Simulation summary

With PBEsol, we obtain for Cd3GeS3Te [Amm2] (biaxial ε∥ = -1.5%, (001) plane) a hole mass (harmonic mean over directions) of 0.545 m_e, an energy relative to the unstrained cell of 1.863 meV/atom and a mean in-plane stress, positive in tension of -0.775 GPa.